First-principles data

## Na2TiO3 in C2/c, no. 15
HSE06+BSE results
electron–hole binding energy of the lowest direct excitonic state: 2.082 eV
lowest bright exciton energy: 3.595 eV
refractive index at 589 nm including excitonic effects: 1.876